Simulation summary

At the HSE06 level, Ra2LaBiO6 in C2/m shows an atomic volume of 17 Å3/atom. At the r2SCAN level, Mn6Ir2N in #51 shows an atomic volume of 13 Å3/atom. According to r²SCAN+rVV10, Mo2BrF5 in #8 has a net magnetic moment μ of 0.0 Bohr magnetons per atom. According to HSE06, LiLuOF2 in #129 has a calculated energy gap of 6.5 eV. According to r2SCAN, Pb2BrClF2 in #11 has a formation energy of -1.9 eV atom⁻¹. At the r²SCAN+rVV10 level, Ba2ZnBiN in #11 shows a shear modulus G of 11.2 GPa and a tensile modulus of 26.9 GPa. According to PBE, AgBS2 in #122 has a net magnetic moment μ of 0.0 Bohr magnetons per atom. According to DD-r²SCANH, LiAlS2 in #155 has a calculated energy gap of 5.4 eV. At the HSE06 level, ordered CuSe0.5S1.5 in #148 shows a calculated energy gap of 0.0 eV. At the r2SCAN level, RbNaAu5 in #166 shows a net magnetic moment μ of 0.0 Bohr magnetons per atom. According to r2SCAN, La2CrH6 in #225 has an atomic volume of 11 Å3/atom. According to r2SCAN, Hf3B5C in #189 has a volumetric mass density of 11.48 g/cm3, an energy above the lowest-energy combination of other phases of 202 meV/atom, a cohesive energy of 7.22 eV atom⁻¹ and a total density of states (TDOS) at E_F of 0.21 per eV per atom.